Q: What does PET-MAD-S 1.6 (machine-learned potential) give for Ti4MoAl [P4/mmm] (remark: without LO-TO splitting)?
A: The maximum zone-center phonon frequency (no LO-TO splitting) is 311 cm⁻¹.

Q: What does vdW-DF-cx give for NaLiMgSe2 [I-4m2] (remark: without LO-TO splitting)?
A: The maximum zone-center phonon frequency (no LO-TO splitting) is 409 cm⁻¹.